formula, system, theory, remark, result
bare W(110), "tetrakis(dimethylamido)hafnium adsorbed on a full inhibitor layer of (3-aminopropyl)triethoxysilane (bound by APTES → SiC7H18NO2* + C2H5O*; 1.3 per nm²), 1.48 nm² cell, gas at 10 Pa", transition-state theory on optB88-vdW//r²SCAN+rVV10, not checked against measurements; its electronic state is in doubt; the reference layer relaxed to a lower form; with estimated vibrations, "base-10 logarithm of the equilibrium fractional coverage of the intact adsorbate at 250 °C, without reactions -7.3"
amorphous HfO2 with 6.7 OH per nm², "H2O adsorbed on a full inhibitor layer of iodoethane (bound by EtI → C2H5* + I*; 1.7 per nm²), 1.19 nm² cell", r²SCAN+rVV10, one patch of a glass that a learned potential made, minimum O(molecule)–Hf(surface) distance 2.38 Å; net Bader charge of the adsorbed molecule 0.01 e
amorphous SiO₂ with 4.1 OH/nm², "bis(ethylcyclopentadienyl)ruthenium adsorbed on a full inhibitor layer of (tert-butyl)(dimethylamino)dimethylsilane (bound by SiMe2(tBu)(NMe2) + H* → SiC6H15* + C2H7N; 2.1 per nm²), less one molecule per cell,, 1.45 nm² cell", HSE06-D3(BJ)//r²SCAN+rVV10, not checked against measurements; one patch of a glass that a learned potential made; the slab has a lower form, "adsorption energy of the intact molecule, negative when bound -0.98 eV"
bare Ru(0001), "reaction Ru(EtCp)2 → C14H17Ru* + H* (by C-H scission; Ru(EtCp)2 = bis(ethylcyclopentadienyl)ruthenium) at a full inhibitor layer of octylphosphonic acid (bound by OctPO3H2 → PC8H18O3* + ½ H2; 5.7 per nm²), 1.57 nm² cell, gas at 10 Pa", transition-state theory on rev-vdW-DF2//r²SCAN+rVV10, "not checked against measurements; a structure isn't fully relaxed; a surface atom is drawn up, over an unknown barrier; from a constrained structure, not a true saddle; the final products' energy is unknown; with estimated vibrations", "log10(r_net / s⁻¹) per site at 150 °C, competing reactions neglected -145.0; log10(r_net / s⁻¹) per site at 250 °C, competing reactions neglected -117.6; log10(r_net / s⁻¹) per site at 350 °C, competing reactions neglected -98.9"
bare TiN(100), "(ethylcyclopentadienyl)(pyrrolyl)ruthenium adsorbed on a full inhibitor layer of aniline (bound by aniline → C6H6N* + ½ H2; 4.5 per nm²), less one molecule per cell,, 1.78 nm² cell", r²SCAN+rVV10, -, "shortest H(molecule)–H(inhibitor) distance 2.19 Å; Δz of the precursor's Ru from the undisturbed layer's top heavy atom, positive above it 2.8 Å; net Bader charge of the adsorbed molecule 0.00 e"